{"compound": "RbSiH3", "space_group": "P21/m", "method": "r²SCAN+rVV10", "formation enthalpy [eV per atom]": -0.20}
{"compound": "ordered BiI0.5Cl0.5", "space_group": "C2/m", "system": "temperature: 600, bands: hse06", "method": "Boltzmann transport with scattering in proportion to the density of states (r²SCAN's bands fitted to HSE06's, with spin-orbit coupling)", "undoped Seebeck coefficient at 600 K (scattering rate proportional to the DOS) [μV/K]": -58}
{"compound": "ordered IrGe0.5Si0.5", "space_group": "P2_1/c", "method": "GGA-PBEsol", "ρ [g/cc]": 13.65, "DOS at the Fermi level [per eV per atom]": 0.56}
{"compound": "Li2SrSnS4", "space_group": "I-42m", "method": "GGA-PBEsol", "highest longitudinal piezoelectric stress constant [C/m²]": 0.38, "maximum longitudinal piezoelectric strain coefficient [pC/N]": 8.6, "maximum piezoelectric voltage constant g_33 [mV m/N]": 85.2, "highest piezoelectric charge constant in shear [pC/N]": 27.8, "hydrostatic piezoelectric coefficient d_h [pC/N]": 0.0, "maximum thickness-extensional electromechanical coupling k_t² [%]": 2.3}
{"compound": "KAu3S2", "space_group": "P-3m1", "method": "r²SCANh", "formation enthalpy [eV per atom]": -0.52}
{"compound": "K2LaYO4", "space_group": "C2/m", "method": "r²SCAN", "total magnetic moment per atom [μB/atom]": 0.00}
{"compound": "La3AlS6", "space_group": "Pnn2", "method": "r²SCAN", "minimum principal strain per unit electric field along the polar axis [pC/N]": -19.7, "highest piezoelectric coupling k² for thickness-shear vibration [%]": 14.8, "maximum effective transverse piezoelectric coefficient e31,f [C/m²]": 1.29, "largest ratio of the squared effective piezoelectric coefficient e31,f to the absolute permittivity [GPa]": 8.0}
{"compound": "beryllium telluride (BeTe)", "space_group": "F-43m", "method": "G0W0@r²SCAN", "lowest direct r2SCAN+G0W0 bandgap [eV]": 5.07, "G₀W₀/r²SCAN gap difference E_g(direct) − E_g(fundamental) [eV]": 1.82, "experiment": "smallest direct gap 4.2 eV"}
{"compound": "ZnBeI4", "space_group": "I-4", "method": "r²SCAN+rVV10", "mean atomic volume [Å³/atom]": 34.1}
{"compound": "NbCrP", "space_group": "Pnma", "method": "GGA-PBEsol", "mean atomic volume [Å³/atom]": 13.2}
{"compound": "Na2LiBe2F7", "space_group": "P-421m", "method": "r²SCAN", "electronic part of the relative permittivity (ε_el)": 1.78, "frequency of the lowest-lying optical mode [cm-1]": 34, "max. Gamma-point phonon frequency (incl. LO/TO splitting) [cm-1]": 1026, "Pekar factor 1/ε_∞ − 1/ε_0": 0.405}
{"compound": "MgHgPb", "space_group": "I4mm", "method": "r²SCAN", "ρ [g/cc]": 9.83, "energy above the convex hull of competing phases [meV/atom]": 23, "cohesive energy of the solid [eV per atom]": 1.79, "DOS at the Fermi level [per eV per atom]": 0.37}